According to DFT-r2SCAN, Mg2Nb3W5 (P4/nmm) has a V/N of 17.8 Å³ per atom.
According to r²SCAN+rVV10, CrSeI (I41md) has a bulk modulus K of 38 GPa.
At the r²SCAN+rVV10 level, Te2Th (Pnma) shows a magnetic moment per atom of 0.00 Bohr magnetons per atom.
According to r²SCAN+U, BiFeO6Sr2 (C2/m) has an E_form of -2.18 eV atom⁻¹.
At the r²SCAN+rVV10 level, Pd2S12Sn (P-1) shows a V/N of 23.2 Å³ per atom.
At the DFT-r2SCAN level, LaInGa2O6 (Ibca) shows a ρ of 6.40 g/cc, a decomposition energy (negative if stable) of 46 meV per atom and a cohesive energy E_c of 5.34 eV atom⁻¹.
At the DFT-r2SCAN level, Al2CuGaN5P (P1) shows a bulk modulus K of 208 GPa.
According to the RPA on the spins' coupling (on r²SCAN+U's orbitals), Re(NH3)2O(OH)2·2H2O (C2) has an E_AFM − E_FM (RPA) of -569 meV per magnetic atom and a RPA cation–anion–cation exchange constant of -284.6 meV.
At the DFT-r2SCAN level, Fe3BeSi2 (P-3m1) shows a magnetic moment per atom of 0.16 Bohr magnetons per atom.
At the DFT-r2SCAN level, H11N30ReSi18 (P1) shows an E_form of -0.93 eV atom⁻¹.
At the r²SCAN+rVV10 level, BiF7Ru (I4/m) shows an E_form of -2.15 eV atom⁻¹.
At the r²SCAN+rVV10 level, InScSe3 (P2/c) shows a magnetic moment per atom of 0.00 Bohr magnetons per atom.
At the DFT-r2SCAN level, ε1-Cu3Ge shows a ρ of 8.84 g/cc, a decomposition energy (negative if stable) of 15 meV per atom, a cohesive energy E_c of 3.88 eV atom⁻¹ and a density of states at the Fermi level of 0.26 per eV per atom.
At the DFT-HSE06 level, Na2S4O6·2H2O (C2) shows a computed band gap E_g of 4.82 eV.
According to DFT-r2SCAN, Ag2MgO2 (R-3m) has a V/N of 12.9 Å³ per atom.
According to r²SCAN+rVV10, Ni3P3V (C2/m) has a V/N of 12.2 Å³ per atom.
At the r²SCAN+rVV10 level, HgMn2Sn (P4/mmm) shows a computed band gap E_g of 0.00 eV.
At the r²SCAN+U level, FeHfNiO5 (Cmc2_1) shows a V/N of 12.0 Å³ per atom.
At the r²SCAN+rVV10 level, As2MgSi (P3m1) shows a V/N of 22.3 Å³ per atom.
According to DFT-r2SCAN, Ag2AsS4Tl(001) surface (I-42m) has a specific surface energy of 0.20 J/m².
According to r²SCAN+rVV10, CF7Y (I4/mcm) has a ρ of 4.03 g/cc, a decomposition energy (negative if stable) of 231 meV per atom and a cohesive energy E_c of 4.95 eV atom⁻¹.
According to DFT-r2SCAN, Co2PPd4 (P4/mmm) has a site magnetic moment (max.) of 2.33 μB, a saturation magnetization of 0.00 T, a Fermi-level spin polarization magnitude of 0.00 % and an energy of the lowest non-ferromagnetic order relative to the ferromagnetic state of -91 meV per magnetic atom.
At the DFT-r2SCAN level, GaOSc (P4/nmm) shows a ρ of 4.53 g/cc, a decomposition energy (negative if stable) of 147 meV per atom, a cohesive energy E_c of 5.46 eV atom⁻¹ and a density of states at the Fermi level of 0.34 per eV per atom.
According to optB86b-vdW, Cu7Ge8S24Sb5 (P1) has a magnetic moment per atom of 0.00 Bohr magnetons per atom.